Simulation summary

calcium titanium oxide Ca$_{2}$TiO$_{4}$ [#139], (001) surface plane
functional: r2SCAN+rVV10
surface energy σ: 1.24 J/m²

L12 Cu3Au [Pm-3m], (111) surface
functional: DFT-r2SCAN
surface energy σ: 1.33 J/m²

potassium mercury antimonide KHgSb [#194], (0001) surface plane
functional: DFT-r2SCAN
surface energy σ: 0.32 J/m²

trinickel boride [#62], (120) surface plane, without spin polarization
functional: DFT-r2SCAN
surface energy σ: 2.73 J/m²

CaPdCu [Pnma], (201) surface
functional: DFT-r2SCAN
surface energy σ: 1.05 J/m²

inverse spinel magnesium gallate [#74], (110) surface plane
functional: DFT-r2SCAN
surface energy σ: 1.60 J/m²

Sc$_{3}$Rh$_{2}$Ga$_{9}$ intermetallic [#71], (130) surface plane
functional: DFT-r2SCAN
surface energy σ: 1.32 J/m²

MgPt$_{6}$Cu intermetallic [#225], (211) surface plane
functional: DFT-r2SCAN
surface energy σ: 1.87 J/m²

titanium niobium carbide TiNb$_{2}$C$_{3}$ [#71], (010) surface plane
functional: DFT-r2SCAN
surface energy σ: 1.66 J/m²

lithium tin bromide LiSnBr$_{3}$ [#161], (01$\bar{1}$2) surface plane
functional: r2SCAN+rVV10
surface energy σ: 0.17 J/m²

vanadium silicide V$_{6}$Si$_{5}$ [#72], (101) surface plane
functional: DFT-r2SCAN
surface energy σ: 2.29 J/m²

In2Ga4O9 [P-3c1], (10-13) surface
functional: DFT-r2SCAN
surface energy σ: 1.45 J/m²

Fe$_{4}$Rh$_{3}$ intermetallic [#166], (10$\bar{1}$0) surface plane
functional: DFT-r2SCAN
surface energy σ: 2.21 J/m²

hafnium zinc nitride Hf$_{3}$ZnN [#63], (001) surface plane
functional: r2SCAN+rVV10
surface energy σ: 2.41 J/m²

bismuth aluminum oxide BiAlO$_{3}$ [#54], (010) surface plane
functional: DFT-r2SCAN
surface energy σ: 0.60 J/m²

Zr4BN2 [Cmcm], (131) surface
functional: DFT-r2SCAN
surface energy σ: 2.08 J/m²

Ta$_{4}$W$_{2}$Mo$_{3}$ intermetallic [#139], (110) surface plane
functional: DFT-r2SCAN
surface energy σ: 3.01 J/m²

YZrRu$_{2}$ intermetallic [#123], (113) surface plane
functional: DFT-PBEsol
surface energy σ: 2.20 J/m²

silver(I) molybdate [#227], (100) surface plane
functional: r2SCAN+U+rVV10
surface energy σ: 0.66 J/m²

scandium indium sulfide Sc$_{3}$InS [#62], (301) surface plane
functional: r2SCAN+rVV10
surface energy σ: 1.28 J/m²

ZnSiBiSb [#160], (10$\bar{1}$4) surface plane
functional: r2SCAN+rVV10
surface energy σ: 0.43 J/m²

Ag$_{16}$CuZn$_{7}$Sn$_{8}$Te$_{8}$S$_{24}$ [#8], (111) surface plane
functional: r2SCAN+rVV10
surface energy σ: 0.55 J/m²

magnesium scandium aluminum oxide MgScAlO$_{4}$ [#160], (10$\bar{1}$1) surface plane
functional: DFT-r2SCAN
surface energy σ: 1.32 J/m²

zirconium oxide Zr$_{2}$O [#149], (2$\bar{1}$$\bar{1}$2) surface plane
functional: DFT-PBEsol
surface energy σ: 1.88 J/m²

strontium zirconium titanium oxide Sr$_{4}$Zr$_{3}$TiO$_{12}$ [#4], (10$\bar{1}$) surface plane
functional: DFT-r2SCAN
surface energy σ: 1.32 J/m²

PuNi3-type PrNi$_{3}$, (0001) surface plane
functional: DFT-r2SCAN
surface energy σ: 1.21 J/m²

ordered Zr$_{0.5}$Ti$_{0.5}$ [#221], (110) surface plane
functional: r2SCAN+rVV10
surface energy σ: 1.82 J/m²

Nb$_{2}$IrAl$_{3}$ intermetallic [#194], (21$\bar{3}$0) surface plane
functional: DFT-r2SCAN
surface energy σ: 2.13 J/m²

gallium aluminum telluride GaAlTe$_{3}$ [#9], (010) surface plane
functional: DFT-r2SCAN
surface energy σ: 0.35 J/m²

chalcopyrite magnesium silicon arsenide [#122], (103) surface plane
functional: DFT-r2SCAN
surface energy σ: 0.86 J/m²

YNiPb intermetallic [#186], (11$\bar{2}$4) surface plane, without spin polarization
functional: DFT-r2SCAN
surface energy σ: 1.08 J/m²

C40 tantalum disilicide [#180], (10$\bar{1}$0) surface plane
functional: DFT-r2SCAN
surface energy σ: 2.40 J/m²